Computed values

r²SCAN gives the Fe-Pd-Cu compound Fe₂Pd₉Cu in P4/mmm, tetragonal an avg. Bader charge (Fe) of 0.86 e, an avg. Bader charge (Pd) of -0.22 e and an avg. Bader charge (Cu) of 0.28 e.
r²SCAN predicts that Ba₅Bi₃O₁₁ (barium bismuth oxide) in Amm2, orthorhombic has a N(EF) with SOC of 0.02 per eV per atom.
r²SCAN gives the Cu-Ag-Zn compound CuAgZn in Imm2, orthorhombic a Drude plasma energy ħΩ_p of 8.85 eV, an RMS Fermi velocity of 13.0 ×10⁵ m/s, a resistivity–mean free path product (ρλ) of 8.29 ×10⁻¹⁶ Ω m², a minimum unscreened plasma frequency of 8.09 eV, a ħω_p (max) of 9.22 eV and a product of bulk resistivity and mean free path (ρ0λ) along the optimal axis of 7.70 ×10⁻¹⁶ Ω m².
r²SCAN predicts that Yb2IrGe2 in C2/m has an elastic stiffness constant C46 of 15.2 GPa.
HSE gives Mn(NH₃)₂Br₂ in C2/m, monoclinic a magnitude of the largest Mn magnetic moment within atomic spheres of 4.23 Bohr magnetons.
r²SCAN gives EuCO₂Cl in C2/m, monoclinic an avg. Bader charge (Eu) of 1.74 e, an avg. Bader charge (C) of 1.66 e, an avg. Bader charge (O) of -1.30 e and an avg. Bader charge (Cl) of -0.80 e.
r²SCAN+rVV10 predicts that LiLuP₂S₆ in C2/c, monoclinic has a valence-band density-of-states effective mass of 5.6 m0, an effective density of states at the valence band edge at 300 K of 3.3e+20 per cm³ and a splitting of the top two valence bands of 0.00 eV.
r²SCAN predicts that Ti₄AlC₂Sb in P6̄m2, hexagonal has a N(EF) with SOC of 0.36 per eV per atom.